DFT results

We ran PBEsol on GaAlBAs$_3$ (P3m1, trigonal) and found that its formation enthalpy is -0.06 eV per atom. We ran PET-OMat-S (machine-learned potential) on HfNbTiN$_3$ (I4mm, tetragonal) and found that its formation enthalpy is -1.52 eV per atom. We ran r²SCAN on CuWMoAl (F-43m) and found that its formation enthalpy is 0.16 eV per atom. When ordered Cs$_{0.25}$K$_{0.75}$I (Pm$\bar{3}$m, cubic) is calculated with PBEsol, the formation enthalpy is -1.62 eV per atom. We ran SevenNet-l3i5 (machine-learned potential) on Ti2RuMo (P4/mmm) and found that its formation enthalpy is -0.53 eV per atom. As measured, TiN (Fm-3m) has a formation enthalpy of -337.86 kJ/mol (298 K). We ran PBE on rocksalt TiN (Fm$\bar{3}$m, cubic) and found that its formation enthalpy is -1.74 eV per atom. We ran PBEsol on HfZr3C4 (Pm-3m) and found that its formation enthalpy is -0.96 eV per atom. We ran PET-OMAD-S (machine-learned potential) on ordered In$_{0.25}$Ga$_{0.75}$As (P$\bar{4}$m2, tetragonal) and found that its formation enthalpy is -0.27 eV per atom. When YScAlN$_3$ (P3m1, trigonal) is calculated with PET-OMat-S+D3(BJ) (machine-learned potential), the formation enthalpy is -1.67 eV per atom. When TiNbN (P3m1, trigonal) is calculated with PBE, the formation enthalpy is -1.26 eV per atom. We ran PBEsol on TiInN2 (P4/mmm) (1 + 1 superlattice) and found that its formation enthalpy is -0.55 eV per atom. In the lab, CaSn (Cmcm) shows a formation enthalpy of -38 kcal/mol (298 K). We ran TPSS on CaSn (Cmcm, orthorhombic) (remark: doubtful: it includes the strain energy of another functional's geometry) and found that its formation enthalpy is -0.70 eV per atom. When ordered Ga$_{0.5}$Al$_{0.5}$P (I$\bar{4}$2d, tetragonal) is calculated with PET-OMAD-S (machine-learned potential), the formation enthalpy is -0.48 eV per atom. When TaSiC$_2$ (P$\bar{4}$m2, tetragonal) is calculated with r²SCAN, the formation enthalpy is 0.11 eV per atom. We ran r²SCAN on ordered Ta$_{0.5}$Nb$_{0.5}$N (P4/mmm, tetragonal) and found that its formation enthalpy is -1.04 eV per atom. Experimentally, AuZn (Pm-3m) has a formation enthalpy of -46.1 kJ/mol (298 K). We ran revTPSS on β′-AuZn and found that its formation enthalpy is -0.23 eV per atom.